rhombohedral hafnium tantalum carbide HfTaC2 (No. 166), (10-10) biaxial strain, ε = -1% by PET-OMat-S (machine-learned potential) -> strain energy 4.281 meV atom⁻¹, direction-averaged in-plane stress σ_ip (positive for tension) -5.879 GPa
monoclinic BClBrI (No. 11), +1% biaxial strain in (010), no Poisson relaxation by evGW0@r2SCAN -> calculated band gap 6.75 eV
CdHgZn2S4 (Ama2) by HSEsol -> calculated band gap 1.78 eV
YbTaO4 (I41/amd) by HLE17 (remark: 4f levels left out) -> hole eff. mass (directional harmonic avg.) 4.794 m0
SiH4 (I-43m), -0.8% biaxial strain in the (111) plane by DFT-LDA -> calculated lowest direct bandgap 5.707 eV
monoclinic RbKOsO2F4 (No. 8), at 16 GPa by HSE06 hybrid DFT -> calculated band gap 3.16 eV
monoclinic Sn3TiSSe7 (No. 8) by r2SCAN+rVV10 -> ΔH_f -0.65 eV per atom
ScPS4 (P-1), -2.25% biaxial strain in the (001) plane by GLLB-SC (remark: doubtful) -> hole eff. mass (directional harmonic avg.) 1.232 m0